| compound | system | functional | remark | result |
|---|---|---|---|---|
| Si(100)-(2×1):H with H–Si–Si–H dimers | surface Si atom (bonded to 3 Si, and to O of the adsorbate; level with the adsorbate-free surface's top heavy atom) beside reacted benzaldehyde (turned into C7H7O (with H from the slab, on Si)), adsorbate coverage of 0.85 per nm² | r²SCAN on r²SCAN+rVV10 geometries | other products may be lower | Bader atomic charge q(Si) in the electronic ground state 0.90 e; net Bader charge of the core-ionized silicon atom, core-hole charge included -0.23 e |
| CsCl-type CaPd | - | r²SCAN + Boltzmann transport with electron-phonon scattering | this method missed its lab check on Hall coefficients for a constant mean free path | ordinary low-field Hall coefficient R_H at 295 K (negative for electrons) -2.89 ×10⁻¹⁰ m³/C; phonon-limited μ_H(295 K) 41 cm² V⁻¹ s⁻¹ |
| a-Al2O3 with an OH site density of 7.2 sites/nm² | reaction O-H* + MoCp2H2 → O-MoH2(C5H5)* + CpH (MoCp2H2 = bis(cyclopentadienyl)dihydridomolybdenum) at a full inhibitor layer of (dimethylamino)trimethylsilane (bound by SiMe3(NMe2) + H* → SiC3H9* + C2H7N; 2.7 per nm²), 1.11 nm² slab cell, gas phase at 10 Pa | transition-state theory on rev-vdW-DF2//r²SCAN+rVV10 | not checked against measurements; from a constrained structure, not a true saddle; one patch of a glass that a learned potential made; the final products' energy is unknown; the slab has a lower form; with estimated vibrations | log10 of the net rate per site in s⁻¹ at 150 °C, ignoring competing reactions -47.2; log10 of the net rate per site in s⁻¹ at 250 °C, ignoring competing reactions -38.3; log10 of the net rate per site in s⁻¹ at 350 °C, ignoring competing reactions -32.3 |
| β-ZrF4(100) slab with one ZrF4 unit added | reaction Zr* + 4 F* + 4 Hhfac(g) → Zr(hfac)4(g) + 4 HF(g) at the added Zr atom (originally bonded to 6 F), 1.54 nm² surface cell | ωB97M-V//r²SCAN+rVV10 | r2SCAN+rVV10 missed its lab check on which materials etch | net reaction energy per atom removed 1.25 eV |
| Cu interstitial in a-TiO2 | q = +1, mean over supercells | HSE06 on r²SCAN geometries | not checked against measurements; a learned potential made the glass | effective migration barrier over 10 Å, measured from the lowest site 1.21 eV |
| Si2H6 adsorbed on amorphous InGaZnO4 with 6.9 OH per nm² | coverage 0.86 per nm², intact | r²SCAN+rVV10 | one small patch, and a learned potential made the glass; the surface is metastable, as it has a lower form; at best metastable, as a reacted form is lower in r2SCAN+rVV10 | change in vacuum level on adsorption 0.01 eV |
| Cl atom loss from gaseous ScCl3(OH2) to form ScCl2(OH2) | - | CCSD(T)//ωB97X-D3(BJ) | not checked against measurements | bond strength (BDE, 0 K) 5.38 eV |
| a shorted capacitor of polar (Pca21) Hf0.5Zr0.5O2 (001) between RuAl(110) electrodes | 8 cation planes thick, ordered alloy, CsCl-type RuAl strained to fit the film, abrupt single-domain model, polarization counted from cubic fluorite, polarized from bottom to top, with one O moved from the film's outermost layer into the electrode at the top interface, one per 79 Å², neutral cell | spin-polarized r²SCAN+rVV10 on geometries relaxed without spin | not checked against measurements; an unfinished lab check has two electrodes in the wrong order | ΔE for O transfer (film → electrode) 2.33 eV |